r2SCAN+rVV10 gives CuNiFeKrS4 (P-1, #2) a volumetric mass density of 4.02 g/cm3, an E_compound − E_competing phases of 94 meV/atom, a cohesive energy (E_coh) of 3.64 eV atom⁻¹ and a D(EF) of 0.26 per eV per atom.